With WC, we obtain for Ni7Cu5 (Pmm2, #25) a magnetization M of 0.24 μB per atom.

With r²SCAN, we obtain for FeCoSb4 (P2/m, #10) a magnetization M of 0.17 μB per atom.

With PBEsol, we obtain for the (010) surface of Fe3CoNi6 (P21/m, #11) (t_film = 6.0 Å) a magnetization M of 1.41 μB per atom.

Calculations on IrRh2Co4 (Imm2, #44) with PBEsol yield a magnetization M of 0.94 μB per atom.

Calculations on ZrTaNbMoS8 (Pmm2, #25) with vdW-DF-C09 (remark: doubtful: a missing or small moment may come from starting with too little spin, or none) yield a magnetization M of 0.00 μB per atom.

With r²SCAN, we obtain for the (110) surface of NiFe2Se4 (C2/m) (9.9 Å film) (remark: doubtful) a magnetization M of 0.78 μB per atom.

Calculations on the (001) surface of Ca3FeN3 (Cmcm, #63) (t_film = 5.0 Å) with MS1 yield a magnetization M of 0.43 μB per atom.

Calculations on Fe3Pt2Pd (P4/mmm) with MS-PBEl yield a magnetization M of 1.70 μB per atom.

With LDA+U, we obtain for Mn2GeI6 (P-31m, #162) (remark: not the ground state) a magnetization M of 1.11 μB per atom.

With HSE03, we obtain for the (010) surface of PtNi2Cu3 (Cm, #8) (t_film = 7.8 Å) a magnetization M of 0.32 μB per atom.

With TM, we obtain for the (11-20) surface of MoCoNi (P3m1, #156) (t_film = 3.9 Å) a magnetization M of 0.54 μB per atom.

Calculations on La2NiTiO6 (R-3, #148) with PBEsol (remark: not the ground state) yield a magnetization M of 0.20 μB per atom.

With r²SCAN, we obtain for the (100) surface of Mn2CoNi (I-4m2, #119) (t_film = 7.0 Å) a magnetization M of 2.60 μB per atom.

With r²SCAN+rVV10, we obtain for the (100) surface of YTiGe (I4/mmm, #139) (t_film = 6.0 Å) a magnetization M of 0.55 μB per atom.

With PBEsol, we obtain for GdCu2Si2 (I4/mmm, #139) a magnetization M of 1.40 μB per atom.

With HSE06, we obtain for the (11-20) surface of KPrO2 (R-3m) (3.6 Å film) a magnetization M of 0.50 μB per atom.

With WC, we obtain for the (001) surface of MnSbTe (P21/c, #14) (t_film = 5.9 Å) a magnetization M of 0.83 μB per atom.

With HSE12s, we obtain for Ni8P (I4/mmm, #139) (remark: doubtful: the run may have ended in a false, metastable or unconverged electronic or spin state) a magnetization M of 0.69 μB per atom.

With HSE12s, we obtain for a (10-10) thin film of Sc3Ga (ca. 11 Å thick, outermost scandium exchanged for iron) a magnetization M of 0.89 μB per atom.

Calculations on the (110) surface of Co2Ge3O8 (C2/m, #12) (t_film = 14.7 Å) with PBEsol yield a magnetization M of 0.46 μB per atom.

Calculations on the (11-20) surface of KLiRhF6 (P312, #149) (t_film = 7.8 Å) with GAM yield a magnetization M of 0.11 μB per atom.

With rVV10, we obtain for an atomically thin sheet of CrGe2F6 (P-1, #2) (layer number N = 1) a magnetization M of 0.44 μB per atom.

With PBEsol, we obtain for the (11-20) surface of Ru5Co2 (R-3m) (4.0 Å film) a magnetization M of 0.44 μB per atom.

With HSE06, we obtain for the (110) surface of Fe5CoPt4 (Pmmm, #47) (t_film = 4.3 Å) a magnetization M of 2.07 μB per atom.